Calculated properties

[r2SCAN] Ag₃Al₅ (space group Amm2): interband ε2 (3 eV) = 11, interband ε2 (5 eV) = 2.7
[r2SCAN] NbAuGa (space group P2₁/m): formation energy = -0.27 eV per atom
[HSE06] RbLiWBr₆ (space group C2/c): calculated band gap = 1.27 eV
[r2SCAN] Ca₂Ir₂Cu (space group Immm): field gradient Vzz (Ca) = -3.10 ×10²¹ V/m², field gradient's asymmetry (Ca) = 0.93, quadrupole coupling size (Ca) = 3.06 MHz, highest NQR line (Ca) = 0.594 MHz, field gradient Vzz (Cu) = -4.65 ×10²¹ V/m², field gradient's asymmetry (Cu) = 0.43
[r2SCAN] ZrOsSi (space group Pnma): elastic constant (C44) = 140 GPa, elastic constant (C55) = 130 GPa, elastic constant (C66) = 111 GPa
[r²SCAN+rVV10] Cs₄HSeCl (space group I4mm): electron mass (in the ab plane) = 0.38 m_e, electron mass (along c) = 0.69 m_e
[r2SCAN] Mg2Pt9Sb (space group P4/mmm): states at the Fermi level = 0.64 per eV per atom
[r2SCAN] Ba3In4Sn2 (space group C2/m): elastic constant (C11) = 56.4 GPa, elastic constant (C12) = 23.5 GPa, elastic constant (C13) = 13.5 GPa, elastic constant (C22) = 80.2 GPa, elastic constant (C23) = 18.9 GPa, elastic constant (C33) = 73.3 GPa
[r2SCAN] SrAg₅ (space group P6/mmm): reflectance (450 nm) = 76 %, reflectance (550 nm) = 81 %, reflectance (633 nm) = 83 %, reflectance (650 nm) = 83 %
[r2SCAN] Li₅NpN₄ (space group Immm): distance to the next valence band = 0.24 eV
[r²SCAN+rVV10] Sn3Se (space group Pmm2): unscreened plasma energy of free electrons = 6.22 eV, least unscreened plasma energy over polarisations = 6.02 eV, lowest plasmon = 14.86 eV, plasmonic quality −ε1/ε2 at 633 nm = 0.13, sunlight absorbed by an opaque piece = 33 %, daylight through a 10 nm film = 15 %
[r2SCAN] Zn₃Sn₂O₇ (space group Cmc2₁): elastic constant (C44) = 80.4 GPa, elastic constant (C55) = 67.5 GPa, elastic constant (C66) = 85.3 GPa